Calculated properties

| Crystal | Symmetry | Functional | Remark | Theoretical energy band gap [eV] |
|---|---|---|---|---|
| Mn2TaO6 | Cmmm | r2SCAN+U | - | 0.00 |
| La2Fe2Co12Zn3 | R32 | r²SCAN | - | 0.00 |
| Sr3Tm2O6 | R-3c | HSE06 | 4f levels left out | 5.19 |
| Cs4RbBr5 | R-3m | HSEsol | - | 5.54 |